- bixbyite In2O3 (Ia-3), Ga on In's site next to N on O's site, charge +3, spin 1, on the In site with 6 O at a mean 2.19 Å, about C1 symmetry, nucleus: In with 6 O at 2.09 to 2.48 Å, 3.36 Å from the atom with the most spin: PBEsol on HSE06 geometries (remark: the ground state is unsure) NQCC of ¹¹⁵In 280 MHz, integrated spin magnetization in the atom's Voronoi volume 0.009 electrons
- InGaZnO4 (P2/m), Mg on Zn's site next to W on In's site, Ga and Zn ordered in rows, charge +1, spin 1, on the In site with 6 O at a mean 2.19 Å, about C1 symmetry, nucleus: In with 6 O at 2.15 to 2.23 Å, 3.32 Å from the atom with the most spin: HSE06 hybrid DFT (remark: sensitive to the k-mesh) NQCC of ¹¹⁵In 150 MHz, nuclear quadrupole coupling asymmetry η 0.53, integrated spin magnetization in the atom's Voronoi volume 0.018 electrons, Ns↑ − Ns↓ in the atom's PAW sphere 0.017 electrons, p-projected spin magnetization within the atom's PAW sphere 0.005 electrons, d-orbital spin population in the atom's PAW sphere 0.001 electrons